DFT results

| formula | space group | method | ωp [eV] | vF,rms [×10⁵ m/s] | resistivity–mean free path product (ρλ) [×10⁻¹⁶ Ω m²] | minimum plasma frequency [eV] | largest intraband plasma frequency [eV] | electrical resistivity times electron mean free path (ρ·λ) for transport along the best axis [×10⁻¹⁶ Ω m²] |
|---|---|---|---|---|---|---|---|---|
| SrPdScSe3 | Cmcm | r²SCAN | 2.01 | 2.61 | 34.3 | 0.98 | 2.44 | 22.9 |
| CuPdSe3 | P21/m | r²SCAN | 2.59 | 3.75 | 28.8 | 1.46 | 3.00 | 20.0 |
| SrIrAl4 | Cmcm | r²SCAN | 4.42 | 6.16 | 16.5 | 3.35 | 5.64 | 10.0 |
| AgTeSe | R3m | r²SCAN+rVV10 | 4.58 | 6.92 | 16.8 | 4.57 | 4.61 | 15.7 |
| V2IrPt8 | C2/m | r²SCAN | 3.29 | 2.55 | 13.0 | 2.83 | 3.70 | 10.8 |
| VMnCAs | P-3m1 | r²SCAN | 2.35 | 2.68 | 25.9 | 2.26 | 2.51 | 23.5 |
| YAg2SnSe4 | P2/m | r²SCAN | 3.17 | 7.52 | 37.7 | 2.58 | 3.68 | 28.9 |
| copper germanium sulfide | P31m | r²SCAN | 1.22 | 1.83 | 66.6 | 1.03 | 1.30 | 58.9 |